{"compound": "ScYB2N4", "space_group": "#166", "system": "temperature: 300", "method": "HSE06", "κ_L,c (300 K, BTE, HSE06) [W/m-K]": 27.00}
{"compound": "Ta2Sn2O9", "space_group": "#10", "system": "temperature: 300, grain: 20", "method": "HSE06", "κ_L,c (300 K, BTE, HSE06) [W/m-K]": 5.35}
{"compound": "ZnHf2Zr3Ta2O16", "space_group": "P1", "system": "temperature: 300", "method": "HSE06", "κ_L,c (300 K, BTE, HSE06) [W/m-K]": 4.30}
{"compound": "Mg12SeS22", "space_group": "#143", "system": "temperature: 300", "method": "HSE06", "κ_L,c (300 K, BTE, HSE06) [W/m-K]": 1.98}
{"compound": "TiZrHf2HgCaSr2O12", "space_group": "#1", "system": "temperature: 300", "method": "HSE06", "κ_L,c (300 K, BTE, HSE06) [W/m-K]": 1.68}